crystal & system & functional & mean iridium–amine nitrogen bond length [angstrom] & Ir–water bond distance (avg.) [angstrom] & no. of H-bonds donated to outer H₂O & number of H-bonds accepted from outer-shell waters \\
\hline
[Ir(C$_2$H$_8$N$_2$)(H$_2$O)$_4$]³⁺ in aqueous solution & octahedral, singlet, ligand bound by 2 amine N; ligand, in any protonation state: ethylenediamine & B3LYP-D4/C-PCM with 12 explicit outer waters & 2.056 & 2.100 & 11 & 2 \\